DFT results

crystal, symmetry, functional, result
AlPtFeTi, #216, r2SCAN meta-GGA, largest spin moment within a sphere 1.96 μB
ZrAgGe2O7, #5, r2SCAN meta-GGA, largest spin moment within a sphere 0.46 μB
In2MnCl2F2, #12, r2SCAN+U+rVV10, largest spin moment within a sphere 4.19 μB
TcKRbBr6, #163, r2SCAN+rVV10, largest spin moment within a sphere 2.20 μB
Al3Ni4V, #123, r2SCAN meta-GGA, largest spin moment within a sphere 0.58 μB
Ga3FeHf4, #25, r2SCAN meta-GGA, largest spin moment within a sphere 1.96 μB
VSeI, #119, r2SCAN+rVV10, largest spin moment within a sphere 1.86 μB; best other order less best altermagnet -20 meV per magnetic atom
Cu2Pt9Rh, #123, r2SCAN meta-GGA, largest spin moment within a sphere 0.97 μB